MnCrAsO6 in P42nm
functional: r2SCAN+SOC
magnetic anisotropy energy: -0.058 meV per magnetic atom

Fe5Ga3Sn2 in Cmcm
functional: r2SCAN+SOC
magnetic anisotropy energy: 0.049 meV per magnetic atom
magnetic anisotropy field: 0.72 T

Sr3Fe2MoO9 in P-3m1
functional: r2SCAN+SOC
magnetic anisotropy energy: 0.020 meV per magnetic atom

FeCo3 in P-1
functional: r2SCAN+SOC
magnetic anisotropy energy: 0.014 meV per magnetic atom

LiSrLa3FeO8 in Amm2
functional: r2SCAN+SOC
magnetic anisotropy energy: 0.97 meV per magnetic atom

LaHfFe10 in Pmmm
functional: r2SCAN+SOC
magnetic anisotropy energy: 0.17 meV per magnetic atom

YMnIrGe2 in I-4m2
functional: r2SCAN+SOC
magnetic anisotropy energy: 0.98 meV per magnetic atom

CrNi4Cu in P4/mmm
functional: r2SCAN+SOC
magnetic anisotropy energy: 0.092 meV per magnetic atom

MnNi2Pd8 in C2/m
functional: r2SCAN+SOC
magnetic anisotropy energy: 0.074 meV per magnetic atom
magnetic anisotropy field: 0.88 T

Mn2InC in P63/mmc
functional: r2SCAN+SOC
magnetic anisotropy energy: 0.19 meV per magnetic atom

K3Fe2Cl9 in P-3m1
functional: r2SCAN+SOC
magnetic anisotropy energy: 0.048 meV per magnetic atom

CsFeCl4 in Pnma
functional: r2SCAN+SOC
magnetic anisotropy energy: 0.029 meV per magnetic atom

Ti6MoCo in I4/mmm
functional: r2SCAN+SOC
magnetic anisotropy energy: 0.018 meV per magnetic atom

ScVGe in I4/mmm
functional: r2SCAN+SOC
magnetic anisotropy energy: 0.085 meV per magnetic atom

VFe4Pt5 in P4/mmm
functional: r2SCAN+SOC
magnetic anisotropy energy: 1.7 meV per magnetic atom

CrGeON in P4/mmm
functional: r2SCAN+SOC
magnetic anisotropy energy: -0.19 meV per magnetic atom